formula; space group; system; functional; result
Y5PTe5; C2/m; -; r²SCAN+rVV10; "CIE L* 56; a* -1; b* value -9; C* value in CIELAB color space 9"
UGeSe4; P2/m, #10; -; r²SCAN+rVV10 shifted to the HSE06 gap; "calculated absorption edge offset above Eg 0.16 eV; direct absorption edge (α = 10 μm⁻¹) 1.40 eV; linear absorption coefficient (direct transitions, 589 nm) 36 per μm; ideal solar cell efficiency for a 0.5 μm thick absorber with direct absorption only 24.2 %"
Y4Pd2Ag; R-3m, #166; -; DFT (r2SCAN); "mean net atomic charge of Y from Bader analysis 1.53 e; mean net atomic charge of Pd from Bader analysis -2.34 e; mean net atomic charge of Ag from Bader analysis -1.42 e"
Sr2CaIrO6; I4/m; 193Ir Mössbauer spectrum; DFT (r2SCAN); isomeric shift of iridium referred to Ir metal 1.07 mm/s
Na2ZrGe2O7; P-1, #2; -; hybrid DFT (HSE06); calculated Eg 5.68 eV
PrP2 (praseodymium diphosphide); P21/c, #14; -; DFT (r2SCAN); "free-carrier plasma frequency 0.61 eV; r.m.s. Fermi speed 2.88 ×10⁵ m/s; resistivity–mean free path product (ρλ) 401 ×10⁻¹⁶ Ω m²; minimum plasma energy ħω_p 0.34 eV; maximum plasma energy ħω_p 0.72 eV; figure of merit ρλ along the optimal transport axis 293 ×10⁻¹⁶ Ω m²"
FeCu4Au5; P4/mmm, #123; -; DFT (r2SCAN); mean atomic volume 14.6 A^3/atom
C16H15FO4; P-1, #2; -; r²SCAN+rVV10; "occupation n_2p per C atom 2.7; band center ε_2p − E_VBM of occupied C states -4.69 eV; occupation n_1s per H atom 0.7; band center ε_1s − E_VBM of occupied H states -4.82 eV; occupation n_2p per O atom 4.5; band center ε_2p − E_VBM of occupied O states -3.84 eV"